## surface-fluorinated monoclinic HfO2(001) bearing 7.6 bridging fluorine atoms per square nanometer, O atom (in C6H15O3Si; bonded to C and Si; one of 2 alike) of reacted Si(OEt)4 (split into C6H15O3Si (on Hf and O) and C2H5O (on Hf)), θ = 0.95 nm⁻²
r2SCAN+rVV10 results
remark: one of several forms of this termination; the surface is metastable, as it has a lower form; other products may be lower
bonded O–C distance: 1.43 angstrom
bonded O–Si distance: 1.61 angstrom
vertical distance above the highest heavy atom of the adsorbate-free surface: 2.2 angstrom

## polar o-Hf0.5Zr0.5O2 co-doped on the cation sublattice with Sc (9.38%) and P (9.38%), stress-free, one Hf13Zr13Sc3P3O64 SQS, homogeneous ferroelectric reversal along the tetragonal-mediated path
HSE06 on r2SCAN+rVV10 geometries results
remark: not checked against measurements; the tetragonal structure is distorted; the reversed state isn't stable
barrier to the t-phase: 5.0 meV per formula unit

## initially bare GaAs(110), after adsorbing 3.0 Cl per nm², 1.35 nm² cell
r2SCAN+rVV10 results
remark: a rebuilt layer, which a real surface needn't reach
number of back bonds broken in the simulation cell: 4

## AlH(CH3) adsorbed on Al-terminated RuAl(100) precovered with 1.9 dmbd per nm², 1.61 nm² cell, dmbd: 2,3-dimethylbutadiene
rev-vdW-DF2 results
remark: the program warned about an electronic state
shortest Al-Ru distance (adsorbate Al, surface Ru): 2.58 angstrom
minimum Al-Al bond length between adsorbate and surface: 2.58 angstrom
shortest H-Al distance (adsorbate H, surface Al): 1.77 angstrom
d(Al–C) in the adsorbate: 1.98 angstrom
d(C–H) in the adsorbate: 1.10 angstrom
d(Al–H) in the adsorbate: 1.75 angstrom

## hexagonal La2O3, oxygen interstitial (O(i)), overall spin moment 1 μB when the defect charge is +1, 0 μB when it is 0
HISS results
remark: one charge is never the lowest (negative U); the host itself traps this carrier about as well; this method missed its lab check
(+/0) level relative to the valence band maximum: 0.93 eV
(+/0) level's depth below the conduction band minimum: 4.96 eV

## amorphous mixed oxide of indium, gallium and zinc in the atomic proportions 4:1:1, Ga atom (with a share of the trapped electrons; neighbours O at 1.85, 1.87 and 1.90 Å; nearest metal In at 2.79 Å; 1.66 Å from the defect) at an O vacancy with one H 3.7 Å away (charge -1; as H on metal; the missing O was bonded to 4 In; the metals nearest to the vacant site are Ga at 1.7 Å, In at 1.7 Å, In at 1.8 Å, In at 3.2 Å and Zn at 3.6 Å)
DFT (r2SCAN) results
remark: a learned potential made the glass; it may ionize in a larger cell; metals trap two of the electrons, and in HSE06 such forms are almost never as stable as charge +1
defect-induced increase in the s-electron population of the atom's sphere: 0.08

## Cd_In-substituted γ-InSe (R3m) at an Cd fraction of 3.12% on the In site, 5.3×10²⁰ cm⁻³, bulk, neutral dopants in a periodic supercell, site with 3 Se and 1 In neighbors below the layer midplane (along z), pristine r2SCAN+rVV10 lattice constants, 3m site symmetry, SOC neglected
HSE06 on r2SCAN+rVV10 geometries results
remark: this method missed its lab check; another form is close in energy, and other methods may prefer it
calculated doping-induced band gap change between the host-like band edges: -0.070 eV

## gaseous GaMe2(NMe3), name: dimethyl(trimethylamine)gallium
G0W0@ωB97X-D3(BJ)//ωB97X-D3(BJ) results
remark: not checked against measurements
ionization energy of occupied level 7, counted from the highest, degenerate levels grouped: 13.2 eV
ionization energy of occupied level 8, counted from the highest, degenerate levels grouped: 13.7 eV
ionization energy of occupied level 9, counted from the highest, degenerate levels grouped: 14.0 eV
ionization energy of occupied level 10, counted from the highest, degenerate levels grouped: 14.9 eV
ionization energy of occupied level 11, counted from the highest, degenerate levels grouped: 16.7 eV
ionization energy of occupied level 12, counted from the highest, degenerate levels grouped: 17.2 eV

## anatase TiO2 [I41/amd], Mn on Ti's site, net spin 3 μB at charge 0 and 4 μB at charge -1
DFT (r2SCAN) results
remark: the host also self-traps holes; such values missed their lab check
full width at half maximum of the emission band at 0 K for hole capture at charge -1: 0.56 eV

## H_i in a-In-Sn-Zn-O (In:Sn:Zn = 3:1:2), average of all samples
r2SCAN + transition-state theory results
remark: a learned potential made the glass; the activation energy is too high, to judge by measurements on In-Ga-Zn oxides
common logarithm of the defect's effective diffusion coefficient in cm² s⁻¹, 100 °C, E_F = E_C, trapping at charge -1 included: -16.7
common logarithm of the defect's effective diffusion coefficient in cm² s⁻¹, 200 °C, E_F = E_C, trapping at charge -1 included: -13.6
common logarithm of the defect's effective diffusion coefficient in cm² s⁻¹, 300 °C, E_F = E_C, trapping at charge -1 included: -11.6
common logarithm of the defect's effective diffusion coefficient in cm² s⁻¹, 400 °C, E_F = E_C, trapping at charge -1 included: -10.2

## bare Ge(100), with buckled dimers (p(2×2)), C atom (bonded to H, N and C; C-N 1.34 Å, C-C 1.41 Å) of intact adsorbed pyrrole, coverage 0.78 per nm²
HSE06 ΔSCF on r2SCAN+rVV10 geometries results
remark: not checked against measurements; less sure, as electrons probably drifted into a level that the hole pulls down
core-level C 1s binding-energy shift (relative to C bonded to H, N and C in gaseous pyrrole): -0.37 eV

## gaseous PtHMe3, name: hydridotrimethylplatinum
G0W0@ωB97X-D3(BJ)//ωB97X-D3(BJ) results
remark: not checked against measurements
ionization energy of occupied level 1, counted from the highest, degenerate levels grouped: 8.4 eV
ionization energy of occupied level 2, counted from the highest, degenerate levels grouped: 10.0 eV
ionization energy of occupied level 3, counted from the highest, degenerate levels grouped: 10.2 eV
ionization energy of occupied level 4, counted from the highest, degenerate levels grouped: 12.3 eV
ionization energy of occupied level 5, counted from the highest, degenerate levels grouped: 12.9 eV
ionization energy of occupied level 6, counted from the highest, degenerate levels grouped: 12.9 eV

## lone Si ad-atom on Rh(110)
DFT (PBEsol) results
nearest Rh neighbor distance at the minimum-energy binding site: 2.32 angstrom
vertical distance above the outermost atom of the clean surface, at the minimum-energy site: 1.00 angstrom
Bader charge at the most stable site: 0.62 e
adatom local spin magnetic moment, magnitude, by Hirshfeld analysis at the energetically most favourable site: 0.00 μB

## Ru [P63/mmc], interstitial S, under 1 bar each of H2S and H2, if no compound forms
DFT (r2SCAN) results
remark: not checked against measurements; the small cell strains the interstitial, raising its energy
log10 of the sulfur solubility (atoms per host atom) at 100 °C: -59.4
log10 of the sulfur solubility (atoms per host atom) at 400 °C: -34.3
log10 of the sulfur solubility (atoms per host atom) at 800 °C: -22.6

## bare α-Al2O3(0001), surface Al atom (bonded to 3 O, and to C of the adsorbate; 0.5 Å above the adsorbate-free surface's top heavy atom) beside intact adsorbed C2H2, coverage 0.73 per nm²
PBEsol ΔSCF on r2SCAN+rVV10 geometries results
Al 2p3/2 relative binding energy (substrate line set to zero): -0.42 eV

## C2H5 on Ir(100)
rev-vdW-DF2 results
shortest C-Ir distance (adsorbate C, surface Ir): 2.12 angstrom
d_max(C-H) within the adsorbate: 1.11 angstrom
intramolecular C–C bond length of the adsorbed species: 1.52 angstrom

## a-InGaZnO4 (low density, 4.75 g/cc), O atom (neighbours In at 2.08 Å (which has 5 O), In at 2.08 Å (5 O), In at 2.12 Å (5 O)), defect-free, melt-quenched sample 7, broadened by 1 eV, energy scale aligned to the experimental peak of ZnO
r2SCAN with half a core hole results
remark: not checked against measurements; a learned potential made the glass
σ_peak (O K-edge absorption, 1st of 3 peaks): 1.54 Mb
σ_peak (O K-edge, 2nd of 3 peaks): 0.83 Mb
maximum cross-section of the 3rd of 3 peaks in the O K-edge absorption spectrum: 0.56 Mb

## orthorhombic NiSi [Pnma, No. 62], C_Ni–H_i pair (with C off-center), structure type: MnP, supercell size: 96 sites
DFT (r2SCAN) results
C–H distance in the lowest-energy configuration found: 1.08 angstrom

## interstitial C at the coincidence interface of Al3Sc(111) with N-terminated wurtzite AlN(000-1), most stable interstitial site, one solute atom per 1.16 nm², matched at 4:13 surface cells, rotated by 13.9°, AlN strained by 3.2% and 3.2%
DFT (r2SCAN) results
remark: not checked against measurements; an idealized interface, with no sites tried inside the AlN
energy change on segregation from an interstitial site in bulk Al3Sc (negative if energetically favourable): -1.31 eV

## amorphous In-Zn oxide (In:Zn = 1:5), Zn atom (with a share of the trapped electrons; neighbours O at 1.95, 1.96 and 2.01 Å; nearest metal In at 2.77 Å; 2.07 Å from the defect) at an O vacancy (charge 0; the missing O was bonded to 2 In and 2 Zn; nearest metals In at 1.7 Å, Zn at 1.9 Å, Zn at 2.1 Å, In at 2.9 Å and Zn at 3.2 Å)
HSE06 on r2SCAN geometries results
remark: such values missed their lab check; a learned potential made the glass; it may ionize in a larger cell
⁶⁷Zn quadrupolar coupling constant C_Q: 12.4 MHz
η (EFG): 0.40

## amorphous Ga2O3, Ga atom (bonded to 4 O; 3.41 Å from the defect) at an O vacancy (charge +2; the missing O was bonded to 3 Ga; nearest metals Ga at 2.0 Å, Ga at 2.2 Å, Ga at 2.6 Å, Ga at 3.1 Å and Ga at 3.4 Å)
HSE06 on r2SCAN geometries results
remark: such values missed their lab check; a learned potential made the glass
gallium-71 quadrupolar coupling C_Q: 19.0 MHz

## amorphous Na2Si2O5, one He atom
r2SCAN+rVV10 results
remark: not checked against measurements; a learned potential made the glass
incorporation energy at the lowest-energy site (relative to the isolated gas species, negative if bound, median of 5 supercells): -0.02 eV
solution energy E_sol including ZPE at the lowest-energy site (vs. the free gas, negative = bound, median of 5 cells): 0.00 eV

## bilayer of a-Al2O3 on top of a-In3GaZn2O8, O atom (bonded to 1 H at 0.99 Å and 2 Al at 1.79 to 1.86 Å; bonded to the added H; 0.4 Å into the amorphous In3GaZn2O8 from the interface) at C on O's site with added H (charge +7; 0.6 Å into the amorphous In3GaZn2O8 from the interface) in a stack
HSE06 ΔSCF results
remark: atoms' shifts narrowly missed their lab check; one small model of the interface; includes a wider rearrangement of the stack; an unsure alignment; atoms move off their sites
O 1s CLS vs. the same atom with the defect absent: 2.25 eV

## rhombohedral Sb2Te3 [R-3m, No. 166], tungsten interstitial (W(i))
r2SCAN+rVV10 results
W–Te nearest-neighbour bond length for charge 0: 2.48 angstrom